crystal  symmetry  system  method  remark  phonon frequency (below which 50% of the heat is carried) [THz]  phonon mean free path (below which 50% of the heat is carried) [nm]
4H-carborundum  P6₃mc  substitutional Fe on the C site, 4H structure, C(k) site, charge state 0, Fe off-site as in an interstitial–vacancy complex, 1E20 defects/cc, temperature 300 K, single-mode RTA  r2SCAN + T-matrix and Boltzmann transport  this method missed its lab check  2.4  2000